Calculated properties

HfTaSe$_4$ (P2/m)
functional: r²SCAN, from the Fermi surface
mean intraband plasma frequency: 3.51 eV

TbCrSe$_3$ (Pnma)
functional: r²SCAN
E$_{form}$: -1.48 eV atom⁻¹